{"compound": "regular Si-Si bond adjacent to the SiO2-on-relaxed-Si0.5Ge0.5(001) interface", "system": "0.7 Å into the Si0.5Ge0.5 from interface 2, total charge 0, reaction: Si-Si + H2O → Si-OH + H-Si", "method": "HISS", "remark": "one path at one site in one model; not checked against measurements", "energy change from the isolated neutral site and gaseous H2O to the initial state [eV]": 0.18, "transition-state energy relative to the isolated neutral site and gas-phase H2O [eV]": 2.28, "EFS − E(site⁰) − E(H2O, gas) [eV]": 0.44}
{"compound": "O vacancy near the interface of SiO2 deposited on the polar faces of GaN", "system": "1.1 Å into the amorphous SiO2 from interface 2, the N face, (000-1), of GaN against SiO2, total charge 0, reaction: Si-Si + H2O → Si-OH + H-Si", "method": "r2SCAN", "remark": "one path at one site in one model; an end point may not be fully relaxed; not checked against measurements", "energy change from the isolated neutral site and gaseous H2O to the initial state [eV]": -0.36, "transition-state energy relative to the isolated neutral site and gas-phase H2O [eV]": 1.64}